Simulation summary

Task: estimate the HISS result for the (100) facet of Cu2CdSiS4 (I-42m) (slab thickness = 10.8 Å).
Answer: electron affinity (EA) 4.72 eV

Task: estimate the PBEsol result for Sc2GaSn3 (I41/amd) (remark: without LO-TO splitting).
Answer: highest optical phonon frequency at Γ 247 cm⁻¹